trigonal yttrium oxide fluoride, substitutional Si on the F site; G0W0@r2SCAN + r2SCAN relaxation energies (remark: an unsure finite-size correction; the carriers may be the host's own; a charge may not be stable; the host's gap may be too narrow; the carriers probably lie mostly on the host's atoms; not converged with the cell's size; not checked against measurements); transition level above valence band (-3/-4) 7.02 eV